First-principles data

| compound | symmetry | case | theory | remark | formation energy [eV per atom] |
|---|---|---|---|---|---|
| Te$_{2}$Se | No. 186 | relaxed from Cmc2_1 | rev-vdW-DF2 | - | 0.0 |
| ordered Cs$_{0.5}$K$_{2.5}$Sb | No. 156 | - | SCAN+rVV10 | - | -0.5 |
| MgCdSn2O6 | R3 | - | r2SCAN meta-GGA | - | -2.0 |
| TiAuZn2 | P4/mmm | - | HSE06 hybrid DFT | doubtful: it includes the strain energy of another functional's geometry | -0.2 |
| InAgOS | No. 14 | - | GAM | - | -0.7 |
| HfWSnS6 | R-3 | - | rev-vdW-DF2 | - | -0.9 |
| C$_{5}$H$_{3}$Cl$_{2}$HgI$_{2}$N | No. 15 | - | MACE-MPA-0+D3(BJ) (machine-learned potential) | - | -0.2 |
| Al$_{4}$PtCo$_{2}$ | No. 160 | ordered R3m structure with 75% unlike-atom pairs | DFT-LDA | doubtful: it includes the strain energy of another functional's geometry | -0.7 |
| PdAgCo$_{4}$ | No. 123 | - | mBEEF | - | 0.1 |
| AlCuZr | No. 189 | - | PET-OMAD-S (machine-learned potential) | - | -0.4 |
| Hg4As3P5 | P1 | - | PET-OMat-S+D3(BJ) (machine-learned potential) | - | 0.1 |
| ordered Mg$_{0.5}$Cd$_{0.5}$Co | No. 123 | - | mBEEF | not the ground state; doubtful | 0.1 |
| La$_{3}$B$_{2}$C$_{2}$As$_{2}$ | No. 12 | - | AM05 | - | -0.4 |
| SnZrS$_{4}$ | No. 115 | - | PET-OMat-S (machine-learned potential) | - | -0.9 |
| ordered K$_{2.5}$Li$_{0.5}$Sb$_{0.5}$As$_{0.5}$ | No. 160 | - | LAK | doubtful: it includes the strain energy of another functional's geometry | -0.5 |
| CdGe$_{3}$Zn$_{2}$O$_{6}$ | No. 35 | - | vdW-DF-cx | doubtful: it includes the strain energy of another functional's geometry | -1.0 |